## rhombohedral Co9 Nb2 Ta1(0001) [R-3m, #166], 18.5 Å slab
DFT-HSE06 results
remark: doubtful
work function φ: 4.9 eV

## orthorhombic Au5 Cu1(100) [Cmmm, #65], 9.8 Å slab
HSE12s results
work function φ: 4.8 eV

## monoclinic Ga1 In2 Sb3(110) [C2/m, #12], 8.6 Å slab
DFT-PBEsol results
work function φ: 4.4 eV

## D019 Co3Pt(0001), 4.1 Å slab
DFT-PBEsol results
work function φ: 5.2 eV

## rhombohedral Cu2 Mg1 Pt1 Sc4(10-10) [R-3m, #166], 4.0 Å slab
r²SCAN+D3(BJ)-ATM results
work function φ: 3.2 eV

## As1 Sn1 Te3, substitutional P impurity at the As site in a sheet, 1 of 7 replaced
r²SCAN+SOC results
remark: doubtful: the cells may differ in a second way, such as a distortion that only some of them made, so their differences needn't come from the stated change
work function φ: 5.0 eV

## trigonal Ca2 Ir1 Zn6(0001) [P-3m1, #164], 17.9 Å slab
DFT-PBEsol results
work function φ: 4.2 eV

## monoclinic Nb2 S5 Se1 W1 [Cm, #8], two-dimensional structure, number of layers: 1
OFR2 results
remark: doubtful
work function φ: 5.9 eV

## tetragonal Cu1 Nb6 Ni1(100) [I4/mmm, #139], 9.3 Å slab
HISS results
work function φ: 4.4 eV

## Sc5SbSe4 [Immm], (010) surface, 9.7 Å film
r²SCAN+SOC results
work function φ: 3.1 eV

## Ag8 Cu1, (001)-oriented film, slab thickness ca. 11 Å, Miller indices {311} in the underlying cubic lattice, Au substitution at the outermost Ag positions
AM05 results
work function φ: 4.8 eV

## Y6Sb5Se [C2/m], (010) surface, 6.4 Å film
DFT-PBEsol results
work function φ: 4.0 eV